Compound, Symmetry, lab value, Method, Result
orthorhombic YScAg3, "Cmcm, no. 63", -, r2SCAN-L, ΔHf -0.23 eV atom⁻¹
tetragonal Sr4SSe3, "P4/mmm, no. 123", -, DFT-r2SCAN, "minimum optical phonon frequency ω_min at the Γ point (imaginary modes negative) 52.26 1/cm; direction-averaged lattice contribution to the thermal conductivity at 300 K 9.119 W m-1 K-1; κL perpendicular to c at 300 K 9.953 W m-1 K-1; c-axis phonon thermal conductivity κph at T = 300 K 7.450 W m-1 K-1; κl,avg (300 K, no isotope scattering) 9.414 W m-1 K-1"
monoclinic PtInF6, "C2/m, no. 12", -, r2SCAN+rVV10, ΔHf -1.94 eV atom⁻¹
cubic cobalt antimony sulfide, "P213, no. 198", "CoSbS (Pbca): band gap 0.69 eV (undoped, from high-temperature resistivity, Arrhenius fit of resistivity)", PBEsol+DMFT, calculated bandgap 0.60 eV